## Be2 O4 Si1 in Pc
DFT (r2SCAN) results
shear modulus: 98 GPa
Young's modulus: 239 GPa
experiment: Be2 O4 Si1 (phenacite, R-3): shear modulus 98.9 GPa (single crystal, 298 K, isotropic average)

## Be1 La2 O4 in P2₁/c
DFT (r2SCAN) results
density: 6.53 g/cm³
energy above competing phases: 17 meV/atom
cohesive energy: 6.75 eV/atom

## Al6 Sb4 Te3 in Imm2
r2SCAN+rVV10 results
volume: 30.4 Å³ per atom

## Cs1 Hf2 Ni3 Sc1 Te6 in P31m
DFT (r2SCAN) results
net moment: 0.00 μB per atom